[r2SCAN on r2SCAN+rVV10 geometries] bare, unpassivated amorphous Al₂O₃, surface Al atom (bonded to 4 O, and to P of the adsorbate; 1.2 Å below the adsorbate-free surface's top heavy atom) beside intact adsorbed PH3, adsorbed at a surface density of 0.90 × 10¹⁴ per cm² (remark: one small patch, and a learned potential made the glass): Bader charge of Al (ground state) = 2.46 e, Bader charge of Al (with the core hole, counting its charge) = 2.79 e
[PBEsol on HSE06 geometries] InGaZnO4 (space group P2/m), N on O's site next to a vacancy of In, Ga and Zn ordered in rows, charge -1, spin 1/2, on the In site with 6 O at a mean 2.19 Å and the O site with 1 Ga and 3 In at a mean 2.15 Å, about C1 symmetry, nucleus: N with 1 O at 1.35 Å, 1 Ga at 2.00 Å and 1 In at 2.23 Å, part of the defect and with the most spin (remark: this charge is never the stable one): isotropic ¹⁴N hyperfine coupling a = 22.6 MHz, axial ¹⁴N hyperfine coupling b (A∥ = a + 2b) = 31.8 MHz, net spin on the atom (in its Voronoi cell) = 0.632 electrons
[DFT (r2SCAN)] amorphous In-Ga mixed oxide with a molar In-to-Ga ratio of 2:1, O atom (bonded to 4 In; 3.36 Å from the defect) at interstitial H (charge +1; as a hydroxyl; nearest metals Ga at 2.4 Å, In at 2.6 Å, Ga at 2.7 Å, In at 2.7 Å and Ga at 2.8 Å) (remark: such values missed their lab check; a learned potential made the glass): quadrupole coupling C_Q of ¹⁷O = 1.75 MHz, field-gradient asymmetry η = 0.79
[detailed balance with unit sticking on r2SCAN+rVV10//rev-vdW-DF2] CH₃CH₂CH₃/Rh(100) adsorption system (remark: the same calculation in rev-vdW-DF2 missed its lab check on binding energies): log10 of the desorption rate constant in s⁻¹ (200 °C) = 9.0, log10 of the desorption rate constant in s⁻¹ (300 °C) = 10.0, log10 of the desorption rate constant in s⁻¹ (400 °C) = 10.7
[one-shot HSE06 on r2SCAN+rVV10 orbitals and geometries] freestanding (101)-oriented tetragonal Hf₀.₅Zr₀.₅O₂ (P42/nmc) thin film with a thickness of 8 cation layers, 4 O replaced (2 F for each) per 45 Å² surface cell per side, layer-by-layer Hf/Zr ordering, indices of the 3.6 × 3.6 × 5.2 Å bulk cell (remark: not checked against measurements; it may have no barrier to the lower form; only metastable): surface energy (mean of both faces, relative to the crystal and free HF and H2O at 0 K) = -0.86 J/m², energy relative to the bulk monoclinic (P21/c) phase and free HF and H2O at 0 K = -26.0 meV per cation, energy change from the bare film (per O replaced by 2 F, taking up HF and giving off H2O, negative if favorable) = -1.436 eV, change in ionisation energy from the bare film (from the bulk band edge, mean of both faces) = 0.66 eV
[HISS] vacant O site with N introduced at the defect near the boundary between Al₂O₃ and (001)-oriented Si, 0.2 Å deep in a-Al₂O₃ from interface 1 (top (001) surface of Si) (remark: one site in one model; not checked against measurements): binding energy (positive if bound) relative to a free N atom (charge 0 before and after) = 5.74 eV, binding energy (positive if bound) relative to a free N atom (Fermi level at the VBM of Si) = 5.74 eV, binding energy (positive if bound) relative to a free N atom (Fermi level at mid-gap of Si) = 6.26 eV, binding energy (positive if bound) relative to a free N atom (Fermi level at the CBM of Si) = 6.96 eV
[DFT (r2SCAN)] Cu (space group Fm3̄m), cleavage fracture on a (100) plane decorated with Rh_Cu substitutional defects, Γ_Rh = 3.92 nm⁻² (1 per 4 primitive 2D cells), cell charge q = 0, cleaved between atomic planes spaced by 1.79 Å (remark: not checked against measurements): change in the rigid work of separation per Rh atom (from the pure crystal's) = 0.39 eV, peak traction (in rigid separation) = 25.5 GPa, relative change in the peak traction (from the pure crystal's) = 8.3 %
[DD-PBE0 on HSE06 geometries] wurtzite AlN, potassium substituting for aluminum (KAl), charge -1, spin 1/2, about Cs symmetry, nucleus: Al with 4 N at 1.87 to 1.90 Å, 4.48 Å from the atom with the most spin, mean of 2 alike: net spin on the atom (in its Voronoi cell) = 0.005 electrons
[r2SCAN-D4/SMD//B3LYP-D4] oxidation of the Ge-Ge bond in the GeH(GeH₃)(OH)-GeH₃ cluster (a model for germanium) by H₂O₂ in the presence of NH₃ in aqueous medium, 3 further explicit H2O molecules, [etchant] 1 M, preassociated, alternative path, multistep oxidation pathway (remark: this method missed its lab check; ωB97M-V's barriers for Ge and SiGe are far above those from measured etch rates): Gibbs energy barrier at 25 °C (largest rise from the reactants or any minimum reached first) = 63.8 kJ/mol
[PBEsol on r2SCAN geometries] AlSc (space group Pm3̄m), platinum substituting for aluminum (PtAl), chemical-potential range limited by precipitation of the pure elements or by vacancies forming spontaneously, without other compounds as competing phases (remark: not checked against measurements): solution energy (Sc-rich, Pt from bulk Pt) = -2.16 eV, solution energy (Al-rich, Pt from bulk Pt) = -1.23 eV
[r2SCAN on HSE06 geometries] diamond cubic Si (space group Fd-3m), Pt on Si's site next to Te on Si's site, charge +1, spin 1/2, about Cs symmetry, nucleus: Si with 4 Si at 2.35 to 2.36 Å, 5.88 Å from the atom with the most spin, mean of 2 alike (remark: the isotropic part lacks core polarization): isotropic ²⁹Si hyperfine coupling a = -27.1 MHz, axial ²⁹Si hyperfine coupling b (A∥ = a + 2b) = -4.20 MHz
[rev-vdW-DF2] upward diffusion of subsurface oxygen at the Co/Si-terminated (100) facet of CoSi, oxygen overlayer of 5.1 atoms/nm² (4 per cell), most loosely bound atom migrating from its most stable interstitial site in the top 2.15 Å to its most stable adsorption site, others left adsorbed (remark: not checked against measurements; the saddle leads to a state with another adatom moved): overall barrier (without zero-point energy) = 0.18 eV
[RPBE at r2SCAN's lattice] C (space group Fd3̄m), substitutional magnesium dopant complexed with the carbon self-interstitial (Mg_C–Cᵢ), charge -2, C1 but nearly Cs symmetry, local vibrational mode: the highest of 2 found about its light atoms, mostly of atoms other than the defect's C (remark: the defect has a further local mode, which wasn't calculated): harmonic wavenumber = 1605 cm-1
[rev-vdW-DF2] decomposition of surface-bound Mo(CH₂CHCHCH₂)₃ to surface-bound Mo(CH₂CHCHCH₂)₂(CH₂CHCHCH) and H on Mo(110) with 1.7 coadsorbed CH₂CHCHCH₂ per nm², in-plane cell area 1.75 nm²: C-H distance in the transition state (breaking bond) = 1.56 Å, magnitude of the transition state's imaginary frequency (rigid slab) = 656 cm-1, net Bader charge on the adsorbate in the transition state = -3.17 e, zero-point correction to the forward barrier = -0.12 eV
[hybrid DFT (HSE06)] monoclinic HfO2 (space group P21/c), S on O's site next to Sr on Hf's site, in its lowest form at each charge (remark: not checked against measurements): change in formation energy at a hydrostatic volume change of -1.5% (charge 0) = 279 meV, change in formation energy at a hydrostatic volume change of +1.5% (charge 0) = -294 meV, change in formation energy at -2% biaxial strain in the (001) plane (charge 0) = 816 meV, change in formation energy at +2% biaxial strain in the (001) plane (charge 0) = -798 meV, change in formation energy at -1% strain under uniaxial stress along [100] (charge 0) = 116 meV, change in formation energy at +1% strain under uniaxial stress along [100] (charge 0) = -129 meV
[LDA on r2SCAN+rVV10 geometries] a shorted capacitor of polar (Pca21) Hf0.5Zr0.5O2 (001) between TiN(110) electrodes, 8 cation planes thick, ordered alloy, rock-salt TiN strained to fit the film, abrupt single-domain model, polarization counted from cubic fluorite (remark: the same calculation in r2SCAN+rVV10 missed its lab check; includes any change in the interface's bonding): change in the electron barrier on polarization switching (pointing away from the electrode minus toward it) = 1.34 eV
[HSE06 on r2SCAN geometries] amorphous In-Zn oxide (In:Zn = 1:2), O atom (of a hydroxyl; neighbours Zn at 2.05 Å (which has 4 O), Zn at 2.12 Å (4 O), In at 2.25 Å (6 O); H at 0.971 Å; 0.97 Å from the defect) at interstitial H (charge +1; as a hydroxyl; nearest metals Zn at 2.4 Å, Zn at 2.5 Å, In at 2.7 Å, In at 2.7 Å and Zn at 3.0 Å) (remark: such values missed their lab check; a learned potential made the glass): quadrupole coupling C_Q of ¹⁷O = -5.77 MHz, field-gradient asymmetry η = 0.22
[TASK] vacant Si site near the interface of Al₂O₃ on 4H-SiC(0001), Al₂O₃ on Si-face 4H-SiC(0001), interface 1, 5.9 Å deep in the 4H-SiC, site with 4 C neighbours (remark: one site in one model; the same calculation in HSE06 missed its lab check): effective correlation energy U (charge -2) = 0.34 eV, effective correlation energy U (charge -3) = 0.51 eV
[rev-vdW-DF2] reaction Al(C2H5)(Cp)* → Al(Cp)* + C2H5* on Al/Cu-terminated θ-CuAl2(101) (remark: this method puts whole depositions too far uphill): reaction energy (each species adsorbed separately) = -0.14 eV
[RPBE on r2SCAN geometries] W (space group Im3̄m), vacancy-mediated scandium diffusion, substitutional on the W site, paired with V_W (remark: the same calculation in r2SCAN missed its lab check on differences between solutes): activation energy of diffusion with equilibrium vacancies = 4.84 eV, activation energy of diffusion at a fixed vacancy concentration = 1.60 eV
[hybrid DFT (HSE06)] interstitially incorporated H close to where the HfO₂/SiO₂ stack meets a strained Si₀.₇₅Ge₀.₂₅(001) layer pseudomorphic to Si, 3.7 Å into the Si0.75Ge0.25 from interface 1, the upper (001) face of Si0.75Ge0.25 against SiO2, bonded to 2 Si at charge +1, bonded to 1 Si at charge -1 (remark: one site in one model): net spin moment (charge state 0) = 1 μB, length of the H atom's shortest bond, to Si (charge state 0) = 1.647 Å, intrinsic atomic orbital (IAO) charge of the H atom (charge state 0) = -0.10 e, largest Hirshfeld spin of one atom, on Si (charge state 0) = 0.25 μB
[hybrid DFT (HSE06)] HfSiO4 (space group I41/amd), Co on Hf's site, net spin 3 μB at charge -2 and 2 μB at charge -3 (remark: the host itself traps this carrier about as well): transition level above valence band (-2/-3) = 7.14 eV, transition level below conduction band (-2/-3) = 0.10 eV
[HSE06 on r2SCAN geometries] initially clean Ge(100)-p(2×2) (asymmetric dimers) with 7.8 F/nm² added, recoil ejection of F from the surface, outermost F atom with 1 F-Ge bond to the surface, recoil along the outward surface normal, 1.28 nm² cell, 0 K (remark: the same calculation in r2SCAN missed its lab check on differences between elements' cohesive energies): frozen-atom removal energy (to take neutral F far away with every atom frozen) = 4.78 eV
[PBEsol on rescaled r2SCAN geometries] excess sulfur atom in a-Ti₄₂Si₈N₅₀, mean of the supercells, without zero-point correction (remark: not checked against measurements; the glass itself settled at a site, which makes this unsure; a most stable site has a host atom moved to another place, and a lower one may have been missed; a cell of the glass isn't fully settled; the settled glass's own saddles weren't calculated, which makes the barrier unsure; a site's energy may be too low, if the glass itself settled; for H in metallic glasses such barriers are mostly above the measured ones; a learned potential made the glass): activation energy of diffusion = 3.73 eV
[DFT (PBEsol)] a (100) superlattice of anatase TiO2 and ZrO2, 2 and 2 cation planes in turn, stress-free, space group P2/c, the ideal anatase cell's axes (remark: not checked against measurements): ionic polarization from formal charges = 0.0 μC/cm²
[r2SCAN-D4//ωB97X-D3(BJ)] gas-phase ligand exchange Ti(N(CH3)2)2Cl2 + BH3 → TiH(N(CH3)2)2Cl + BH2Cl (remark: not checked against measurements): reaction enthalpy at 298 K = 98.8 kJ/mol
[hybrid DFT (HSE06)] α-quartz SiO₂, arsenic substituting for silicon complexed with zirconium substituting for silicon (AsSi–ZrSi), charge 0, spin 1/2, about C1 symmetry, nucleus: O with 1 Si at 1.63 Å, 1 As at 1.86 Å and 1 Zr at 2.84 Å, 1.86 Å from the atom with the most spin (remark: this charge is never the stable one): isotropic ¹⁷O hyperfine coupling a = -124 MHz, axial ¹⁷O hyperfine coupling b (A∥ = a + 2b) = -38.7 MHz, quadrupole coupling eQVzz/h of ¹⁷O = -5.78 MHz, field-gradient asymmetry η = 0.75, net spin on the atom (in its Voronoi cell) = 0.225 electrons, net s spin on the atom (in its PAW sphere) = 0.015 electrons
[PBE0-D3(BJ) on r2SCAN+rVV10 geometries] borophosphosilicate glass with three B and two P to 14 Si (modelled as Si28B6P4O75), reaction B-O + H2S → B-SH + H-O of one molecule with one B-O bond, mean over 3 typical bonds (remark: the same calculation in r2SCAN+rVV10 missed its lab check on reaction energies; the glass is a bond-switching model; at some sites the attacked bond doesn't fully break): reaction energy (from the free gas and the empty glass, negative if favourable) = 0.85 eV
[DFT (PBEsol)] wurtzite GaN (space group P6₃mc), tungsten substituting for gallium (WGa), defect charge +1, spin magnetic moment 2 μB (remark: from a small supercell, whose images affect the defect strongly): on-site force constant of W (softest direction) = 19.8 eV/Å², on-site force constant of W (intermediate direction) = 26.5 eV/Å², on-site force constant of W (stiffest direction) = 26.5 eV/Å²
[RPBE//rev-vdW-DF2] CH3CH(CH3)OH adsorbed on Ir(111) precovered with 1.9 (Cp) per nm², 1.61 nm² cell (remark: the same calculation in rev-vdW-DF2 missed its lab check on clean surfaces; the layer has a lower arrangement that the search missed; the clean surface's cell may differ in width; it binds differently on the clean surface): change in adsorption energy from the clean surface (positive if weaker) = 0.33 eV
[r2SCAN+rVV10] PtSSe over PtS₂ (Se, Pt and S planes from the bottom up) under AbC AbC-to-AbC BcA sliding, atomic planes listed from the bottom, A/B/C for anions, layers strained to share one in-plane unit cell (remark: not checked against measurements): lattice constant = 3.565 Å, biaxial strain of the PtS2 layer = 1.06 %, biaxial strain of the PtSSe (Se-Pt-S from the bottom) layer = -1.16 %, magnitude of the electrostatic potential step across a lone PtSSe layer on this lattice = 0.736 V, change in the electrostatic potential step (vacuum above minus below) = -48.6 mV, switchable 2D polarization (half the magnitude of the change in the vertical dipole per area) = 0.215 pC/m
[HISS] O-vacancy defect in a-In-Ga-Zn-O of metal composition In:Ga:Zn = 1:3:2 (atomic), Fermi energy at EC, chemical potential set by ½O₂ (remark: a learned potential made the glass; not checked against measurements): standard deviation over samples of the lowest formation energy plus long-range migration barrier (charge +2) = 0.18 eV